Simulation summary

β-Si3N4(0001) terminated with 6.0 NH2 and 6.0 NH groups per nm², reaction N-H* + SiMe3(NHSiMe3) → N-SiMe3* + SiMe3(NH2) (first ligand exchange), periodic surface cell, 1.50 nm²
functional: rev-vdW-DF2//r2SCAN+rVV10
remark: r2SCAN+rVV10 missed its lab check on barriers
E_a from the adsorbed state: 2.06 eV
apparent barrier referenced to separated reactants: 1.51 eV
activation energy of the reverse reaction starting from the adsorbed products: 2.11 eV
max(E_j − E_i) over all states i and later states j of the reaction path, including the desorbed state: 2.06 eV

Y-doped polar orthorhombic Hf0.5Zr0.5O2 (Pca2₁) with Y on 6.25% of cation sites and charge-compensating vacancies on 1.56% of O sites, (001)-oriented film at -2% epitaxial strain, biaxial, one Hf15Zr15Y2O63 special quasirandom structure, uniform switching through the t-phase
functional: r2SCAN+rVV10
remark: this method missed its lab check; real films switch at far lower fields
ideal coercive field from the steepest point of the switching energy profile, forward: 10.5 MV/cm
intrinsic E_c from the steepest slope of the path (backward): 7.5 MV/cm

tetragonal Si2W in I4/mmm, free-standing (001) slab, 0.78 nm thick,, atomic layers: 6, termination: Si on W (both surfaces), as-cut outer layer spacing: 1.29 Å
functional: RPBE on rescaled r2SCAN geometries
remark: not checked against measurements
E − E_bulk per atom at 0 K: 0.501 eV/atom
surface excess energy based on nominal area at 0 K: 2.29 J m-2

amorphous gallium zinc oxide with an atomic Ga:Zn ratio of 2:1, O atom (neighbours Ga at 1.85 Å (which has 5 O), Ga at 1.86 Å (5 O), Zn at 1.87 Å (4 O)), quenched structure 2, no defects
functional: HSE06 ΔSCF on r2SCAN geometries
remark: not checked against measurements; a learned potential made the glass
O 1s chemical shift in binding energy, referenced to the average of all O sites in the defect-free film: -0.36 eV

amorphous gallium zinc oxide with an atomic Ga:Zn ratio of 1:2, O atom (bonded to 1 Ga and 3 Zn; 2.80 Å from the defect) at an O vacancy holding one H (charge -1; as H on metal; the missing O was bonded to 2 Ga and 1 Zn; nearest metals Zn at 1.6 Å, Ga at 1.8 Å, Zn at 3.0 Å, Ga at 3.2 Å and Zn at 3.3 Å)
functional: LAK on r2SCAN geometries
remark: such values missed their lab check; a learned potential made the glass; metals trap two of the electrons, and in HSE06 such forms are almost never as stable as charge +1
¹⁷O quadrupolar coupling constant C_Q: -1.89 MHz

Ga3≡N• dangling bond near the SiO2/polar GaN interfaces, 1.0 Å into the GaN from interface 2, the N face, (000-1), of GaN against SiO2, total charge 0, reaction: N• + H2 → N-H + H
functional: r²SCAN
remark: one path at one site in one model; the products have a lower arrangement; not checked against measurements
E_TS − E_FS: 0.91 eV

orthorhombic GaPd2Y in Pnma, DFT structure at the r2SCAN level, a axis longest and c shortest
functional: GGA-PBEsol
ballistic-limit conductance per cross-sectional area, current crossing the (001) plane: 0.367 ×10¹⁵ S/m²
ballistic-limit conductance per cross-sectional area, current crossing the (100) plane: 0.374 ×10¹⁵ S/m²
ballistic-limit conductance per cross-sectional area, current crossing the (010) plane: 0.560 ×10¹⁵ S/m²
ballistic-limit conductance per cross-sectional area, current crossing the (110) plane: 0.497 ×10¹⁵ S/m²
ballistic-limit conductance per cross-sectional area, current crossing the (101) plane: 0.379 ×10¹⁵ S/m²
ballistic-limit conductance per cross-sectional area, current crossing the (011) plane: 0.461 ×10¹⁵ S/m²

cubic In2O3, B substituting for O (BO)
functional: r2SCAN with HSE06 band edges
remark: an unsure finite-size correction; a charge may not be stable
zero-phonon line energy E_ZPL for capture of a hole by the defect with charge +4: 1.64 eV
structural relaxation energy after a defect of charge +4 captures a hole: 0.45 eV
mean phonon energy of the q → q + 1 hole-capture transition with q = +4: 43 meV
HR factor S, lower limit (h⁺ capture, charge state +4): 10.5
classical barrier ΔE_b for non-radiative hole capture in the +4 charge state: 0.77 eV
full width at half maximum of the emission band at 300 K for hole capture at charge +4: 0.40 eV

α-cristobalite SiO2(101) with 4.9 single Si-OH groups per nm², reaction O-Si(nPr)(OMe)2* + H → O-Si(OMe)2* + C3H8 (ligand's removal by a hydrogen atom; following O-H* + Si(nPr)(OMe)3 → O-Si(nPr)(OMe)2* + MeOH; the grafted Si is bonded to one O of the surface), periodic surface cell, 1.63 nm²
functional: transition-state theory on RPBE//r2SCAN+rVV10
remark: not checked against measurements
log rate (base 10, s⁻¹ per free site) with the gas at 1 Torr as the initial state, at 100 °C: -10.5
log rate (base 10, s⁻¹ per free site) with the gas at 1 Torr as the initial state, at 200 °C: -7.1
log rate (base 10, s⁻¹ per free site) with the gas at 1 Torr as the initial state, at 300 °C: -4.9
log rate (base 10, s⁻¹ per free site) with the gas at 1 Torr as the initial state, at 400 °C: -3.4

unpassivated, adsorbate-free Si(001) surface, 2×1, reaction AsH2C(CH3)3(g) → AsHC(CH3)3* + H* (dissociative adsorption) at neighbouring atoms of two dimers in one row (bare Ge and bare Ge), periodic surface cell, 2.36 nm²
functional: rev-vdW-DF2//r2SCAN+rVV10
remark: not checked against measurements; the path was followed in a higher electronic state
reaction energy ΔE, separated reactants → product: -1.37 eV

reaction of adsorbed AlBr with adsorbed H to give adsorbed Al and adsorbed HBr on the Al/Sc-terminated (111) surface of Al3Sc
functional: optB88-vdW//rev-vdW-DF2
remark: this method puts whole depositions too far uphill
surface reaction energy ΔE, each adsorbate in its own cell: 1.77 eV

Pd at the Mo(001)/TiN(001) coincidence interface, area per solute 0.79 nm², supercell with 8:9 surface cells, rotation angle 45°, in-plane strains in TiN of -0.7% and -0.7%
functional: r²SCAN
remark: not checked against measurements; an idealized interface, with no sites tried inside the TiN
ΔE_seg^s, bulk Mo substitutional site → TiN fracture surface (negative if segregation is favored): 0.64 eV

amorphous 2:3:1 indium-gallium-zinc oxide, Ga atom (neighbours O at 1.83, 1.89, 1.94 and 2.31 Å; H at 1.61 Å; nearest metal Ga at 2.90 Å; 1.61 Å from the defect) at interstitial H (charge -1; as H on metal; nearest metals Ga at 1.6 Å, Zn at 1.7 Å, Ga at 2.5 Å, Ga at 3.0 Å and In at 3.0 Å)
functional: HSE06 ΔSCF on r2SCAN geometries
remark: not checked against measurements; a learned potential made the glass; usually not the lowest form at this charge; includes a lasting rearrangement of the glass; without the cell's charged background, about 0.2 eV higher per unit of positive charge
Ga 2p chemical shift in binding energy, referenced to the average of all Ga sites in the defect-free film: -0.47 eV

gaseous SeCl3, name: selenium trichloride
functional: PBE0-D3(BJ)//ωB97X-D3(BJ)
remark: not checked against measurements
vertical ionisation energy (VIE): 9.50 eV
adiabatic ionization potential: 8.15 eV
vertical first electron affinity: 2.89 eV
negative-ion vertical detachment energy: 4.08 eV

wurtzite GaN co-doped with Mg (12.5% of cation sites) and Zr (12.5% of cation sites), zero pressure, single Ga36Mg6Zr6N48 SQS realization, uniform (no nucleation or domain walls) switching through the layered hexagonal structure
functional: LDA
remark: not checked against measurements
barrier height for polarization switching: 263.1 meV per formula unit
ΔE between final and initial polarization states, E_final − E_initial, with dopants kept on their original sites: -2.9 meV per formula unit
P_s = ΔP/2 along the c axis: 123.7 μC/cm2

gaseous IrH2, name: iridium dihydride
functional: binary-encounter-Bethe (BEB) theory on Hartree-Fock orbitals with an ωB97M-V threshold
remark: not checked against measurements; Hartree-Fock's electronic state may differ from DFT's
⟨σ_ion v⟩ for Maxwellian electrons at kT_e = 2 eV: 3.7e-16 m³/s
⟨σ_ion v⟩ for Maxwellian electrons at kT_e = 3 eV: 2.6e-15 m³/s
⟨σ_ion v⟩ for Maxwellian electrons at kT_e = 5 eV: 1.5e-14 m³/s
⟨σ_ion v⟩ for Maxwellian electrons at kT_e = 10 eV: 6.6e-14 m³/s

bare (110) face of molybdenum, reaction InMe3 → InCH3* + CH3* + CH3* (in which further bonds part too; InMe3 = trimethylindium), A = 1.12 nm², P = 10 Pa
functional: transition-state theory on optB88-vdW//r2SCAN+rVV10
remark: r2SCAN+rVV10 missed its lab check on sticking probabilities; an upper limit; no saddle was found
log10 of the reactive sticking probability at 250 °C: 0.0

InP in F-43m, In on P's site at the P core of the perfect 60° dislocation, Burgers vector 1/2⟨110⟩, line along ⟨110⟩, glide plane (111), core structure: glide set, with a 5/7 ring and a single period, one defect per 16.7 Å of line
functional: r²SCAN
d_NN(In), bulk, q = 0: 2.74 angstrom
q_Löwdin(In), bulk, defect charge 0: -0.16 e
Hirshfeld-projected atomic moment of indium in the bulk for defect charge 0: 0.51 Bohr magnetons
relaxation volume in the bulk, charge state 0: 18.3 Å^3

amorphous 5:1:6 indium-gallium-zinc oxide, O atom (bonded to 1 In and 3 Zn at 1.97 to 2.18 Å), quenched structure 2, no defects
functional: r²SCAN
remark: such values missed their lab check; a learned potential made the glass
¹⁷O quadrupolar coupling constant C_Q: 1.40 MHz
quadrupole asymmetry parameter η: 0.82

SiH2Cl2/chlorinated rutile-TiO2(110) (Cl_t 2.6 nm⁻², Cl_br 2.6 nm⁻²), intact molecule, surface coverage 0.87 nm^-2
functional: r2SCAN+rVV10
remark: at best metastable, as a reacted form is lower in r2SCAN+rVV10
net Bader charge of the adsorbate: 0.05 e
change in vacuum level on adsorption: -0.31 eV

cubic diamond (C), Al substitutional (AlC), +1 charge state with 2 unpaired e⁻
functional: GGA-PBEsol
remark: rough, as its spin state depends on the k-points
minimum aluminum–carbon separation r_min: 1.76 angstrom
Al–C stretching force constant for the nearest C atom: 28.7 eV/Å²
Al–C distance (2nd to 4th nearest C atoms): 1.81 angstrom
radial force constant k_r between Al and each of the 2nd to 4th closest neighbouring C atoms: 19.9 eV/Å²

amorphous 3:1:2 indium-gallium-zinc oxide, O atom (bonded to 2 In and 2 Zn; 2.22 Å from the defect) at interstitial H (charge -1; as a hydroxyl; nearest metals Zn at 2.4 Å, Zn at 2.4 Å, In at 2.6 Å, In at 2.7 Å and In at 2.9 Å)
functional: HSE06 on r2SCAN geometries
remark: such values missed their lab check; a learned potential made the glass; the structure isn't a minimum in HSE06; it may ionize in a larger cell; metals trap two of the electrons, and in HSE06 such forms are almost never as stable as charge +1; includes a lasting rearrangement of the glass
¹⁷O quadrupolar coupling constant C_Q: -1.73 MHz

the reaction SiBrI2* → SiBrI* + I* on Si-terminated C49-TiSi2(021) (axes a < c < b)
functional: rev-vdW-DF2
remark: the surface itself rearranges; further bonds break past the saddle
length of the breaking Si-I bond in the transition state: 3.65 angstrom
imaginary frequency of the transition state (magnitude, rigid slab): 19 cm-1
Q_ads^TS (Bader, net): -0.80 e
ΔE_ZPE‡ for the forward reaction: 0.00 eV

bare RuAl(110), Si atom (bonded to 2 F, and to 2 Ru of the surface) of intact adsorbed SiF2, coverage 1.00 per nm²
functional: r2SCAN+rVV10
bonded Si–F distance: 1.61 angstrom
Si(adsorbate)-Ru(surface) bond distance: 2.36 angstrom
height h above the top non-H atom of the adsorbate-free slab: 1.9 angstrom

CH2CO* on Ir(211)
functional: detailed balance with unit sticking on optB88-vdW//rev-vdW-DF2
remark: the same calculation in rev-vdW-DF2 missed its lab check on binding energies
log10(k_des/s⁻¹) at 200 °C: -5.6
log10(k_des/s⁻¹) at 300 °C: -1.8
log10(k_des/s⁻¹) at 400 °C: 0.9

Hf-O bond breaking by HBr(aq) in HfO2 modeled as a Hf(OH)3-OHf(OH)3 cluster, 3 more waters included explicitly, 1 mol dm⁻³ etchant with its components already associated, metal first takes up the new ligand
functional: PBE0-D3(BJ)/SMD//B3LYP-D4
remark: this method missed its lab check; the metal has fewer neighbors than in many solids, so may react far more easily than its film; the metal may hold too few waters; ωB97M-V's barriers on metals are below measured ones; forms with a further bridge, which can be much lower, were left out
maximum Gibbs energy rise from the reactants or any minimum to a later transition state at 25 °C: 49.3 kJ/mol
log10(k_Eyring/s⁻¹) per bond at 25 °C with 1 mol/L pre-associated etchant: 4.2

gas-phase dissociative electron attachment e⁻ + Hf(OtBu)2 → Hf(OtBu) + OtBu⁻
functional: PBE0-D3(BJ)//ωB97X-D3(BJ)
remark: not checked against measurements
thermochemical onset at 0 K: 3.48 eV

amorphous indium gallium oxide with an atomic In:Ga ratio of 3:1, In atom (bonded to 6 O at 2.09 to 2.30 Å), quenched structure 3, no defects
functional: LAK on r2SCAN geometries
remark: such values missed their lab check, which had only other elements; a learned potential made the glass
¹¹⁵In nuclear quadrupole coupling constant (C_Q): 159 MHz

H/Si(110) (1 ML, one H on each top Si), Hf atom (in Cl3Hf; bonded to 3 Cl, and to Si of the surface) of the adsorbed product of the step Si-H* + HfCl4 → Si-HfCl3* + HCl, surface concentration Γ = 0.80 nm⁻²
functional: r2SCAN ΔSCF on r2SCAN+rVV10 geometries
remark: its lab check passed, but had no case like this; its calibration, in a metal, may not carry over; the product may have lower forms; less sure, as electrons probably drifted into a level that the hole pulls down; less sure for a transition metal in a compound
BE(Hf 4f7/2) relative to E_vac of the surface prior to adsorption (single-line experimental calibration): 21.70 eV

wurtzite Al0.75Sc0.25N co-doped with Ca (8.33% of cation sites) and Ti (8.33% of cation sites), zero pressure, one Al28Sc12Ti4Ca4N48 SQS
functional: LDA
stiffened longitudinal acoustic velocity along c: 8.27 km/s

gas-phase reaction Mo2F10 → 2 MoF5
functional: rev-vdW-DF2//PBE0-D3(BJ)
remark: not checked against measurements; a ground state's spin is unsure
ΔH_298 of dissociation: 95.9 kJ/mol

cleavage of the Ge–Ge bond in the Ge cluster model GeHF2-GeH3 by aqueous HF2⁻, 3 extra explicit H2O, [etchant] = 1 M, associative pathway
functional: ωB97M-V/SMD//B3LYP-D4
remark: this method missed its lab check; the change with temperature is unreliable; B3LYP-D4 and ωB97M-V disagree, so the saddle may be misplaced; ωB97M-V's barriers for Ge and SiGe are far above those from measured etch rates
maximum Gibbs energy rise from the reactants or any minimum to a later transition state at 80 °C: 144.3 kJ/mol
log10 of the per-bond transition state theory rate in s⁻¹ at 80 °C in 1 M etchant: -8.5